Within r²SCAN+rVV10, SrMg2N2 (#164) is found to have a volume of 14.2 Å³/atom.
In2HfO5 (#63) was studied in r2SCAN meta-GGA, where its volume equals 14.3 Å³/atom.
TiNiSi-type LaPtSn (#62) was studied in r2SCAN meta-GGA, where its density equals 10.35 g/cm³, its energy above competing phases equals 15 meV/atom, its cohesive energy equals 5.42 eV/atom and its states at Fermi level equals 0.67 per eV per atom.
BaZnBe2O4 (#190) was studied in r2SCAN meta-GGA, where its density equals 4.88 g/cm³, its energy above competing phases equals 41 meV/atom and its cohesive energy equals 5.37 eV/atom.
Within r2SCAN meta-GGA, Vac_O^0 in La2NbVO6 (#14) is found to have a change of the net moment by a vacancy of 0.00 μB.
Within DFT (PBEsol), NbCoSi (#62) is found to have a density of 7.64 g/cm³, an energy above competing phases of -101 meV/atom and a states at Fermi level of 0.28 per eV per atom.
the Zr6Pd16Zn7(331) surface (#225) was studied in r2SCAN meta-GGA, where its surface energy equals 1.57 J/m2.
Within r2SCAN meta-GGA, Ni2Ge (#11) is found to have a density of 8.78 g/cm³, a cohesive energy of 4.63 eV/atom and a states at Fermi level of 0.354 per eV per atom.
Within r2SCAN meta-GGA, SrMg2Ir (#63) is found to have a shear modulus of 28 GPa and a Young's modulus of 70 GPa.
the BaIrIn4(101) surface (#51) was studied in r2SCAN meta-GGA, where its work function equals 3.32 eV.
The (11-20) surface of Hf3GeB4 (P-6m2) was studied in r2SCAN meta-GGA, where its surface energy equals 2.66 J/m2.
In15IrO24 (#148) (start: HSE06) was studied in GW (G0W0@HSE06), where its calculated band gap equals 1.67 eV.
Within r2SCAN meta-GGA, GaTi2CO2 (R-3m) is found to have a shear modulus of 96 GPa and a Young's modulus of 225 GPa.
HfNi3 (#139) was studied in r2SCAN meta-GGA, where its density equals 11.66 g/cm³, its energy above competing phases equals 58 meV/atom, its cohesive energy equals 5.52 eV/atom and its states at Fermi level equals 0.32 per eV per atom.
Within PET-OMat corrected by r²SCAN+U, by classical dynamics, CuTiO3 (#2) is found to have an activation energy of O's diffusion with 2% of its sites empty, in dynamics under a potential corrected by DFT of 0.86 eV, a log10 of O's tracer diffusion coefficient (or its upper limit) at 1200 K with 2% of its sites empty, in dynamics under a potential corrected by DFT of -7.95 cm²/s and a log ionic conductivity of O (or its upper limit) at 1200 K with 2% of its sites empty of -2.32 log₁₀ of S/cm.
Within r2SCAN meta-GGA, Zr2TaSi2 (#71) is found to have a mean energy of a set of vacancies of 2.61 eV.